First-principles data

formula & space group & case & method & result \\
\hline
CaPd3Si2 & Imm2 & Si-site Al (site 2 of 2), 1 in 12 & r2SCAN & substitution energy E_sub -0.60 eV \\
MnFePd2PtNi3 & Pmmm & - & PBEsol & electronic density of states near the Fermi level (within about 0.4 eV) 0.777 states/eV per atom; spin polarization near EF -23.51 %; maximum site-projected spin moment 3.515 Bohr magnetons; E_mix (ref. MnFePt3Ni3 and MnFePd3Ni3, both Pmmm) 4.838 meV per atom \\
MgYPt2 & Fm-3m & (1 1 0)-oriented surface, 4.7 Å film & LDA & work function Φ 3.16 eV \\
Sc5TiAs6 & C2/m & neutral Sc vacancy (site 2 of 3), 36-atom cell & PBEsol & electronic density of states near the Fermi level (within about 0.4 eV) 0.271 states/eV per atom \\